ZnTe (zinc telluride) (F-43m), Zn-site Cd in the core of the 30° Zn-core Shockley partial, Burgers vector 1/6⟨112⟩, line along ⟨110⟩, glide plane (111), core structure: glide set, unreconstructed, one defect per 17.3 Å of line | HSE06 on r2SCAN geometries (remark: the same calculation in r2SCAN missed its lab check in Si) | binding energy to the dislocation (positive if they attract, charge 0) 0.10 eV
BN (F-43m), Ti_B at the perfect screw dislocation, Burgers vector 1/2⟨110⟩, line along ⟨110⟩, lowest core structure found, one defect per 10.2 Å of line | HSE06 on r2SCAN geometries (remark: the same calculation in r2SCAN missed its lab check in Si) | binding energy to the dislocation (positive if they attract, Fermi level 1.71 eV above the valence band) 2.32 eV | binding energy to the dislocation (positive if they attract, Fermi level 4.51 eV above the valence band) 2.62 eV
AlN (aluminum nitride) (P6_3mc), interstitial Ni at the threading screw (c-type) dislocation, Burgers vector [0001], line along [0001], lowest core structure found, one defect per 10.0 Å of line | HSE06 on r2SCAN geometries (remark: the same calculation in r2SCAN missed its lab check in Si) | binding energy to the dislocation (positive if they attract, Fermi level at mid-gap, charge 0 at the core and +1 in the bulk) 5.51 eV | binding energy to the dislocation (positive if they attract, charge +1) 5.08 eV | binding energy to the dislocation (positive if they attract, charge 0) 5.73 eV | binding energy to the dislocation (positive if they attract, charge -2) 9.31 eV
GaAs (gallium arsenide) (F-43m), F interstitial at the perfect screw dislocation, Burgers vector 1/2⟨110⟩, line along ⟨110⟩, core structure: glide set, reconstructed with a double period, one defect per 16.0 Å of line | HSE06 on r2SCAN geometries (remark: the same calculation in r2SCAN missed its lab check in Si) | binding energy to the dislocation (positive if they attract, Fermi level 0.17 eV above the valence band) 2.88 eV | binding energy to the dislocation (positive if they attract, Fermi level 1.16 eV above the valence band) 1.02 eV
ZnSe (F-43m), N on Se's site at the Zn core of the 30° Shockley partial, Burgers vector 1/6⟨112⟩, line along ⟨110⟩, glide plane (111), core structure: glide set, unreconstructed, one defect per 16.0 Å of line | HSE06 on r2SCAN geometries (remark: the same calculation in r2SCAN missed its lab check in Si; includes the potential of a charged line, which depends on the cell) | binding energy to the dislocation (positive if they attract, charge -1) 0.85 eV
InP (indium phosphide) (F-43m), Li_i at the 90° P-core Shockley partial, Burgers vector 1/6⟨112⟩, line along ⟨110⟩, glide plane (111), core structure: glide set, with the double-period reconstruction, one defect per 16.7 Å of line | dielectric-dependent r2SCAN hybrid on r2SCAN geometries (remark: the same calculation in r2SCAN missed its lab check in Si; only the best place tried, as it's hardly bound or is repelled; includes the potential of a charged line, which depends on the cell) | binding energy to the dislocation (positive if they attract, charge +1) -0.10 eV
AlSb (F-43m), Ga on Al's site at the Sb core of the 90° Shockley partial, Burgers vector 1/6⟨112⟩, line along ⟨110⟩, glide plane (111), core structure: glide set, with the double-period reconstruction, one defect per 17.5 Å of line | DFT (r2SCAN) (remark: this method missed its lab check in Si) | binding energy to the dislocation (positive if they attract, Fermi level 0.31 eV above the valence band) 0.04 eV | binding energy to the dislocation (positive if they attract, Fermi level 0.77 eV above the valence band) 0.32 eV
SiC (P6_3mc), substitutional Si on the C site at the C-core vacancy-type Frank partial, 4H polytype, Burgers vector 1/4[0001], line along ⟨11-20⟩, fault plane (0001), lowest core structure found, one defect per 12.3 Å of line | HSE06 on r2SCAN geometries (remark: the same calculation in r2SCAN missed its lab check in Si) | binding energy to the dislocation (positive if they attract, Fermi level 0.74 eV above the valence band) 4.60 eV | binding energy to the dislocation (positive if they attract, Fermi level 2.27 eV above the valence band) 4.21 eV